Computed values

compound & space group & system & functional & result \\
\hline
C5FeO5 & C2/c, monoclinic & +2.4% biaxial strain in the (100) plane, other dimensions held & r2SCAN+D3(BJ) & average electron effective mass 4.11 m_0 \\
CaNiSi2 & R-3m, rhombohedral & - & r²SCAN & cell volume per atom 17.4 A^3/atom \\
HfFe2 & Fd-3m & spins parallel & LDA & near-Fermi-level density of states (DOS, window half-width ≈ 0.2 eV) 1.188 states/eV per atom; spin polarization near EF -10.12 %; highest spin moment of any atom 1.450 μ_B \\
Zr4AuC2As & P-6m2 & - & PET-OMat-S (machine-learned potential) & incompressibility 147 GPa \\
Fe2Ti3O8 & C2/m, monoclinic & - & r²SCAN & near-Fermi-level density of states (DOS, window half-width ≈ 0.4 eV) 0.213 states/eV per atom; spin polarization near EF -85.27 %; highest spin moment of any atom 3.695 μ_B \\
Hg8SeTe7 & Pmm2 & - & r²SCAN & cell volume per atom 34.8 A^3/atom \\
TiAu4 & Pnma, orthorhombic & +1.5% biaxial strain in the (001) plane, other dimensions held & HSE06 & near-Fermi-level density of states (DOS, window half-width ≈ 0.4 eV) 0.322 states/eV per atom; E_strained − E_unstrained 7.994 meV/atom; mean in-plane stress σ∥ (positive = tensile) 4.835 GPa \\
Li2AgAuAs4 & P1 & - & HSE06 & computed energy gap 0.65 eV \\